crystal	symmetry	system	method	remark	result
bixbyite indium(III) oxide	Ia-3, no. 206	titanium-nitrogen pair (Ti_In–N_O), charge 0, on the In site with 6 O at 2.13 to 2.23 Å, atom: In with 5 O at 2.14 to 2.24 Å and 1 N at 2.24 Å, 2.2 Å from the defect	r²SCAN	-	ground-state Bader charge of In 1.89 e; shift in the QTAIM atomic charge of In from its value in the defect-free crystal -0.04 e
(100) surface of Si0.5Ge0.5 with each dimer capped by OH at silicon and H at germanium, the groups alternating sides along the row	-	In atom (in C2H6In; bonded to 2 C, and to O of the surface) of the adsorbed product of the step O-H* + InMe3 → O-InMe2* + CH4, surface coverage 0.82 nm⁻²	r2SCAN on r2SCAN+rVV10 geometries	one random arrangement of the alloy; the product may have lower forms	ground-state Bader charge of In 1.34 e; Q_Bader of In (final state, incl. core-hole charge) 1.70 e; Bader electron gain ΔN of the adsorbate in response to core ionization (overestimates the transferred charge) 0.30
W2C	P-31m	In on C's site, the lowest of the inequivalent sites	r²SCAN	-	Bader charge on In 0.02 e; magnetic moment on the In atom 0 Bohr magnetons; relaxation volume ΔV_rel 16.9 Å3; shortest indium-tungsten distance 2.46 Å; shortest indium-carbon distance 3.15 Å
TaSi2	P6222	In on Ta's site	r²SCAN	-	Bader charge on In 0.62 e; magnetic moment on the In atom 0 Bohr magnetons; relaxation volume ΔV_rel 7.9 Å3; shortest indium-silicon distance 2.69 Å; shortest indium-tantalum distance 3.23 Å
bare InAs(110) surface	-	surface In atom (bonded to 3 As, and to C of the adsorbate; 0.1 Å below the adsorbate-free surface's top heavy atom) beside the adsorbed product of the step AlMe3 → AlMe2* + Me*, surface coverage 0.64 nm⁻²	r2SCAN on r2SCAN+rVV10 geometries	the product may have lower forms	ground-state Bader charge of In 0.94 e; Q_Bader of In (final state, incl. core-hole charge) 1.06 e
bare Ta(110)	-	In atom (in CH3In; bonded to C, and to 3 Ta of the surface) of reacted InMe3 (split into CH3In (on Ta) and 2 × CH3 (on Ta)), coverage 0.81 per nm²	r2SCAN on r2SCAN+rVV10 geometries	other products may be lower	ground-state Bader charge of In 0.18 e; Q_Bader of In (final state, incl. core-hole charge) -0.03 e; Bader electron gain ΔN of the adsorbate in response to core ionization (overestimates the transferred charge) 1.18
ruthenium	P63/mmc, no. 194	decohesion at a (0001) layer of indium atoms substituting for ruthenium, 1 In per 4 primitive in-plane unit cells (planar density 3.95 × 10¹⁴ cm⁻²), electrically neutral cell, cleaved between layers initially 2.13 Å apart, In on the relaxed fracture surface	r²SCAN	r2SCAN probably overstates the clean faces' magnetism	Bader charge on In 0.43 e; shortest indium-ruthenium distance 2.794 Å; vertical position of In with respect to the outermost host atom (positive outward) 0.70 Å
bare InP(110)	-	surface In atom (bonded to 3 P, and to N of the adsorbate; 0.3 Å below the adsorbate-free surface's top heavy atom) beside intact adsorbed SiMe3(NHSiMe3), coverage 0.68 per nm²	r2SCAN on r2SCAN+rVV10 geometries	-	ground-state Bader charge of In 0.97 e; Q_Bader of In (final state, incl. core-hole charge) 1.12 e